First-principles data

compound, symmetry, system, theory, remark, result
β-phase ZrF4(-111), -, "ligand transfer F* + Al(CH3)3 → CH3* + AlF(CH3)2, which hands CH3 to a top Zr atom (originally bonded to 6 F), 1.80 nm² surface cell", HSE06-D3(BJ)//r²SCAN+rVV10, r2SCAN+rVV10 missed its lab check on barriers; a higher saddle may lie on the way; a lower path may exist; a more strongly bound state lies off this path, "Ea,overall (largest rise from any state to a later one, incl. desorption) 1.44 eV"
amorphous InGaZnO4, -, "O atom (bonded to 1 Ga and 2 Zn; 2.67 Å from the defect) at an O vacancy (charge +2; the missing O was bonded to 4 Zn; nearest metals Zn at 2.3 Å, Zn at 2.4 Å, Zn at 2.4 Å, Zn at 3.3 Å and Zn at 3.4 Å)", LAK on r²SCAN geometries, such values missed their lab check; a learned potential made the glass, ¹⁷O quadrupolar coupling constant C_Q 5.09 MHz
"H/Si(100)-(2×1) (two H per dimer, one on each atom)", -, "recoil ejection of SiH from the surface, one trajectory following a 10.14 eV kick to the entire SiH group, 50° from the outward normal at a random open azimuth, 3 Si-Si bonds to the surface, Si 1.39 Å beneath the uppermost atom, cell area 1.18 nm², 0 K", r²SCAN molecular dynamics, -, rise in potential energy 155.13 fs into the simulation 7.66 eV; rise in potential energy 259.48 fs into the simulation 7.84 eV
reaction Rh(MeCp)(chd)* → Rh(cyclo[CH2CHCHCHCHCH])(MeCp)* + H* on Rh(211) precovered with 1.7 (MeCp) per nm², -, "1.78 nm² cell, chd: 1,3-cyclohexadiene", harmonic transition-state theory on rev-vdW-DF2, "this method missed its lab check on clean surfaces' barriers; an adsorbed state may be short-lived; the layer has a lower arrangement that the search missed; the barrier may be too high, as the path starts above the reactants' lowest state; the saddle has no imaginary mode on a rigid slab; DFT didn't follow the whole path; may be too fast, as any rise to the separated fragments isn't counted", log10(kf/s⁻¹) at 200 °C 1.2; log10(kf/s⁻¹) at 300 °C 3.1; log10(kf/s⁻¹) at 400 °C 4.3
rutile SnO2, -, "point defect Be_Sn, net charge -2, off-centre Be in the optimised geometry", PBEsol (partly with r²SCAN force constants) + T-matrix, not checked against measurements; the defect's scattering is probably a little low; a charged defect's resonance can depend on the cell's size, "lowest resonance frequency of phonon scattering from scattering phase shifts, sharp and broad resonances alike 4.3 THz"
F-terminated m-HfO2(-111) (18.3 F nm⁻²), -, "F atom (bonded to Hf of the surface) of intact adsorbed ClF3, adsorbate coverage of 0.76 per nm²", PBEsol ΔSCF on r²SCAN+rVV10 geometries, "its lab check passed, but had no case like this; the surface is metastable, as it has a lower form; partly dissociated, with a bond stretched by over 18%; a bond of the surface opens", "F 1s BE (vs. E_vac of the adsorbate-free surface, one-point calibration to experiment) 691.62 eV"
bare ruthenium (0001) substrate, -, "band of the C-C stretch of CH bonded to two C and Ru (the highest in wavenumber of 5 such; 2 modes per cell) at the reacting site after the step RuCp2 → Ru(C5H5)* + C5H5*, cell area 1.0 nm²", PBEsol, not checked against measurements; the product may have lower forms, infrared band strength per cell for out-of-plane polarisation 0.4 km/mol
TiSi, Pnma, "mode I cleavage on (001), FeB type structure in the b < c < a setting, separation across a 1.28 Å gap, Ti/Ti terminations", r2SCAN, -, unrelaxed E_sep (opening δ = 0.15 Å) 0.145 J/m^2; unrelaxed E_sep (opening δ = 0.3 Å) 0.498 J/m^2; unrelaxed E_sep (opening δ = 0.45 Å) 0.958 J/m^2; unrelaxed E_sep (opening δ = 0.54 Å) 1.255 J/m^2; unrelaxed E_sep (opening δ = 0.6 Å) 1.453 J/m^2; unrelaxed E_sep (opening δ = 0.8 Å) 2.083 J/m^2
Ge–O bond cleavage of the Ge(GeH3)(OH)2–OGeH3 cluster (native GeOx model) by OH⁻ in water, -, "3 additional explicit H₂O, etchant at 1 mol L⁻¹, associative reaction path", PBE0-D3(BJ)/SMD//B3LYP-D4, this method missed its lab check, "free energy of activation ΔG_act (25 °C, max. rise from reactants or any prior minimum) 36.6 kJ/mol; log10 of the pseudo-first-order Eyring rate constant per bond in s⁻¹ at 25 °C and 1 mol/L etchant 6.4"
"Cl/Ge(100)-(2×1) (two Cl per dimer, one on each atom)", -, "one impact of a neutral 25 eV Ar atom, θin = 0°, aimed 0.1 Å from the topmost atom, here Cl, along a line 0.10 Å from Cl 2.0 Å above the top and 0.69 Å from Ge in the top level, surface at 0 K, depth below the host's top atom, negative if above", r²SCAN molecular dynamics, "one trajectory, not a mean", distance from the projectile to the nearest atom at 1.2 fs 3.68 angstrom; distance from the projectile to the nearest atom at 7.1 fs 3.03 angstrom; distance from the projectile to the nearest atom at 13 fs 2.38 angstrom; distance from the projectile to the nearest atom at 19.3 fs 1.79 angstrom; distance from the projectile to the nearest atom at 25.9 fs 1.57 angstrom; distance from the projectile to the nearest atom at 40.2 fs 2.42 angstrom
heavily lead-doped 3C-SiC (F-43m) with 1.56% carbon-site substitution (7.6×10²⁰ cm⁻³), -, "neutral dopants on a regular lattice, r2SCAN cell of the dopant-free crystal, SOC off", r2SCAN, the same calculation in HSE06 missed its lab check; other states lie between the host-like edges, "calculated Eg(doped) − Eg(undoped), taken between host-like band edges 0.102 eV"
an O vacancy near the interface of orthorhombic HfO2(100) on amorphous SiO2, -, "3.0 Å into the amorphous SiO2 from interface 1, at a site bonded to 2 Si", HISS, one site in one model; shallow levels aren't counted, most stable charge state for EF at the valence band maximum of orthorhombic HfO2 2 e; stable charge state (EF at CBM of orthorhombic HfO2) 0.00 e
gaseous SiHClI2, -, name: chlorodiiodosilane, binary-encounter-Bethe (BEB) theory on G0W0 levels//ωB97X-D3(BJ), this method missed its lab check, peak value of the total electron ionisation cross-section Q_ion 17.6 Å²
amorphous InGaZnO_x (In/Ga/Zn molar ratio 2/3/1), -, "O atom (bonded to 1 In and 2 Ga; 2.61 Å from the defect) at an O vacancy holding one H (charge -1; as H on metal; the missing O was bonded to 1 In, 2 Ga and 1 Zn; nearest metals Zn at 1.6 Å, Ga at 2.0 Å, Ga at 2.1 Å, In at 2.5 Å and Ga at 2.9 Å)", r2SCAN, "not checked against measurements; a learned potential made the glass; it may ionize in a larger cell; metals trap two of the electrons, and in HSE06 such forms are almost never as stable as charge +1; without the cell's charged background, about 0.2 eV higher per unit of positive charge; with the core hole its sign may differ", initial-state O 1s core-level binding energy shift relative to the O average in the defect-free film 0.08 eV; initial-state O 1s core-level binding energy shift relative to the same atom in the defect-free structure -0.17 eV
SnO2 (P42/mnm) with I on 2.08% of the O sites (1.1×10²¹ cm⁻³), -, "periodic array of neutral dopants, at the undoped r2SCAN lattice, site symmetry m", r2SCAN, "not checked against measurements; another form is close in energy, and other methods may prefer it", c-axis strain εc for an unconstrained cell 0.840 %; eigenstrain perpendicular to the c axis 1.289 %; relative change in lattice parameter per unit dopant concentration 9.91 Å3; calculated change in Eg due only to the lattice strain from the dopants -0.384 eV
m-phase ZrO2 (P21/c) containing calcium at 3.12% and tungsten at 3.12% of all cations, -, "zero stress, one Zr30CaWO64 special quasirandom structure (SQS)", r²SCAN+rVV10, not checked against measurements, ⟨ε∞⟩ 4.93